DFT results

| compound | space group | system | theory | remark | ω_max(Γ) [cm-1] |
|---|---|---|---|---|---|
| Ir2PdSi2 | P-3m1, no. 164 | - | DFT-PBEsol | without LO-TO splitting | 360 |
| ordered Sn0.25Ge0.125Si0.625 | P-42m, no. 111 | - | PET-MAD-S 1.6 (machine-learned potential) | without LO-TO splitting | 438 |
| ZnSiSb2 | Pna21, no. 33 | - | PET-MAD-S 1.6 (machine-learned potential) | without LO-TO splitting | 346 |
| Sr2Sc3InO8 | Cm | +2.25% biaxial strain in the (100) plane | DFT-HSE06 | without LO-TO splitting | 633 |
| CdCa2IBr5 | Cm, no. 8 | under uniaxial strain of -1.2% in the [010] direction | r2SCAN+D3(BJ) | without LO-TO splitting | 240 |
| CdTi2 | I4/mmm, no. 139 | in the Ti2Zn lattice | DFT-r2SCAN | without LO-TO splitting | 331 |
| Zr2PdP3 | P-4m2 | - | DFT-r2SCAN | without LO-TO splitting | 319 |
| Sn2SiS2Se4 | P3m1 | - | DFT (LDA) | doubtful: differences from other cells or methods may come from unequal k-meshes, smearings or other settings; without LO-TO splitting | 454 |
| Ta5Au | C2/m | - | DFT-PBEsol | without LO-TO splitting | 181 |
| Rb2NaZnF6 | Fm-3m | - | DFT-r2SCAN | without LO-TO splitting | 453 |
| LiRhS2 | P-3m1 | - | DFT-PBEsol | without LO-TO splitting | 333 |
| InBiO2 | P63/mmc | - | DFT (LDA) | without LO-TO splitting | 525 |